formula	symmetry	case	method	remark	result	lab value
indium gallium aluminum arsenide (InGaAl₃As₅)	Cm	-	PET-OMAD-S (machine-learned potential)	-	G_VRH 33.04 GPa; Hill-averaged Young's modulus 84.37 GPa; ν_VRH 0.277; Vickers hardness (empirical model) 4.989 GPa; aggregate compressional wave velocity VP 4.898 km s⁻¹; transverse elastic wave velocity in the polycrystal 2.721 km s⁻¹	-
PdAu₂ intermetallic	R3̄m	(112̄0) face, d_slab = 8.5 Å	hybrid DFT (HSE06)	-	N(E) within ~0.2 eV of EF 0.294 states/eV per atom	-
IrPdZnSn intermetallic	I4̄m2	-	rev-vdW-DF2	-	N(E) within ~0.4 eV of EF 0.375 states/eV per atom	-
cobalt hafnium silicide (Co₂Hf₃Si₄)	C2/m	-	HSEsol	-	N(E) within ~0.4 eV of EF 0.388 states/eV per atom	-
cesium magnesium tin telluride (Cs₂MgSnTe₄)	I4̄2m	(100) face, d_slab = 4.5 Å	N12-SX	-	ionization energy 5.5 eV	-
vanadium oxide (VO₂)	I4/m	-	HSE03	-	highest spin moment of any atom 0.882 μ_B	-
Ga5As2Sb3	Cm	neutral As vacancy (site 2 of 2), 30-atom cell	DFT (r2SCAN)	-	mean outward relaxation of the nearest neighbours around the defect -0.203 Å; maximum atomic displacement in the host lattice 0.811 Å	-
AgRh₃Pt₅ intermetallic	Fmm2	-	LDA (VWN)	-	calculated band-gap energy 0.0 eV	-
GeSi₈C₃	Pmm2	point defect V_Si (q = 0) (site 2 of 5), pure-element reservoirs, 48-atom supercell	r2SCAN+rVV10	-	formation enthalpy 1.0 eV	-
Ta₅Cr intermetallic	Cmmm	-	r2SCAN+rVV10	-	average volume per atom 17 Å³ per atom	-
Pd₅Sn intermetallic	C2/m	(010) face, d_slab = 8.0 Å	HSE12	-	electron work function 4.8 eV	-
Ga₆P₄AsSb	Pm	point defect Te_As, 1 in every 4 substituted	hybrid DFT (HSE06)	doubtful: it includes the strain energy of another functional's geometry	substitution energy E_sub 1.4 eV	-
zinc selenide (ZnSe)	R3m	-	DFT (PBEsol)	-	enthalpy of formation -0.7 eV per atom	ZnSe (F-43m): formation enthalpy -163 kJ/mol (298 K)
molybdenum vanadium telluride (MoVTe₄)	Cm	-	DFT (r2SCAN)	doubtful: it includes the strain energy of another functional's geometry	enthalpy of formation -0.3 eV per atom	-
barium copper manganese selenide (BaCuMnSe₃)	Cmcm	-	DFT (PBEsol)	-	bulk elastic modulus 56 GPa	-
Cd6S5Se	C222	-	hybrid DFT (HSE06)	-	enthalpy of formation -0.8 eV per atom	-
HfAuN	-	(010) film, about 10 Å thick (on the ordered crystal's own axes), with Ag for the outermost Au	TM	doubtful	N(E) within ~0.2 eV of EF 0.330 states/eV per atom	-
In2BiSe3S	C2/m	-	DFT (r2SCAN)	doubtful: the cell and its end members may not have kept one structure	mixing energy relative to In₂BiS₄ and In₂BiSe₄ in the Imma structure 4.810 meV atom⁻¹	-
strontium calcium molybdenum oxide (SrCaMo₂O₈)	I4̄	-	DFT (PBEsol)	-	average volume per atom 14 Å³ per atom	-
Ru₈Si₉Ge₃	C2	-	DFT (r2SCAN)	doubtful: the cells may differ in a second way, such as a distortion that only some of them made, so their differences needn't come from the stated change	enthalpy of formation -0.5 eV per atom	-
Na2Ba2UO2S4	P-1	Cd substituting for Na, 25% Cd	DFT (PBEsol)	-	a-axis lattice constant 6.433 Å; unit-cell parameter b 6.657 Å; cell length c 6.681 Å; mean separation between the doped site and its nearest neighbour (NN) 2.587 Å; relative change in volume per atom 0.247 %	-
1T-TiS₂	-	point defect Hf_Ti, 1 in every 9 substituted	r2SCAN+D3(BJ)-ATM	-	substitution energy E_sub -0.7 eV	-
Co4ZnGa3	R-3m	-	PET-OMat-S (machine-learned potential)	-	G_VRH 80.05 GPa; Hill-averaged Young's modulus 207.8 GPa; C11 299.4 GPa; C12 118.9 GPa; C13 96.73 GPa; C33 321.4 GPa	-
Hf₅Cu₃ intermetallic	P4/mmm	point defect V_Hf (q = 0) (site 3 of 3), in the hafnium-rich limit, using a cell of 32 atoms	PET-OMat-S (machine-learned potential)	-	formation enthalpy 3.1 eV	-
molybdenum zinc indium fluoride (MoZnInF₆)	P312	-	DFT (PBEsol)	-	lowest optical-branch frequency at the BZ center (negative for an imaginary mode) 57.83 cm-1	-
InAu₂SbBi₂	R3m	(112̄0) face, d_slab = 7.1 Å	DFT (PBEsol)	-	surface formation energy 0.5 J m-2	-
beta-LiFePO₄	-	point defect Cr_Fe, 1 in every 4 substituted	DFT (r2SCAN)	-	total spin moment ms of the cell 16 μ_B; highest spin moment of any atom 3.561 μ_B	-
Cd₂HgSSe₂	I4̄m2	(100) face, d_slab = 6.4 Å	PET-MAD-S 1.6 (machine-learned potential)	-	surface formation energy 0.4 J m-2	-
BaI₂O₆	C2/c	(110) face, d_slab = 12.3 Å	sX-LDA	-	calculated band-gap energy 4.9 eV	-
Ta₂Pd intermetallic	Fmmm	(110) face, d_slab = 13.8 Å	HSE12	-	calculated band-gap energy 0.0 eV	-
Pt₄Cu₅ intermetallic	I4/mmm	(001) face, d_slab = 3.8 Å	MEAM (force field)	-	surface formation energy 1.9 J m-2	-
hafnium copper germanide (HfCuGe₂)	P4/nmm	point defect Y_Hf, 1 in every 8 substituted	DFT (PBEsol)	-	substitution energy E_sub 0.0 eV	-